Computed values

[DFT (PBEsol)] ordered Ta2Mo0.5W2.5 (P4/mmm, tetragonal): bulk modulus K = 272 GPa
[DFT (PBEsol)] Zn6SeTe5 (P-4m2, tetragonal) (remark: doubtful): average ε∞ = 8.893, lattice thermal conductivity at 300 K, averaged over x, y and z = 12.78 W/m-K, κph(300 K) perpendicular to the c axis = 13.51 W/m-K, lattice thermal conductivity in the c direction at 300 K = 11.32 W/m-K, isotropic average of the lattice thermal conductivity tensor at 300 K in the absence of isotopic disorder = 13.19 W/m-K, direction-averaged n(0) = 2.982